Simulation summary

According to HSE06, GaSnO(BO3) in Pnma has an electronic permittivity of 3.98, a refractive index of 2.00, a birefringence of 0.136, a reflectance below the gap of 0.110 and an electronic polarisability of 10.1 Å³ per formula unit.
At the r2SCAN and HSE06 level, NiAs-type manganese(II) selenide in P6<sub>3</sub>/mmc shows a highest polar longitudinal frequency of 237 cm-1.
According to HSE06 + SOC, Sr<sub>6</sub>N<sub>2</sub>Te<sub>3</sub> in I4/mmm has a undoped conductivity over relaxation time (a, 900 K) of 0.00066 ×10¹⁸ per Ω m s and a undoped conductivity over relaxation time (c, 900 K) of 0.00011 ×10¹⁸ per Ω m s.
At the r2SCAN+rVV10 level, RbPSeS<sub>2</sub> in Immm shows a rms displacement at 298 K (Se, a) of 0.186 Å, a rms displacement at 298 K (Se, b) of 0.146 Å, a rms displacement at 298 K (Se, c) of 0.140 Å, a rms displacement at 298 K (S, a) of 0.157 Å, a rms displacement at 298 K (S, b) of 0.192 Å and a rms displacement at 298 K (S, c) of 0.166 Å.